| Formula | Symmetry | System | Functional | Work function [eV] | experiment |
|---|---|---|---|---|---|
| W-Mo compound WMo3 | C2/m, no. 12 | (100) slab, 13.3 Å thick layer | DFT (r2SCAN) | 4.64 | - |
| TiTaRe2 | Fm-3m | (110) surface, 4.5 Å film | DFT (PBE) | 4.57 | - |
| FeB-type HfSi | Pnma, no. 62 | (100) slab, 3.4 Å thick layer | DFT (PBEsol) | 3.25 | - |
| copper oxide (CuO) | P42/mmc, no. 131 | (101) slab, 10.2 Å thick layer | PBE+U | 5.11 | CuO (tenorite, C2/c): work function 5.3 eV |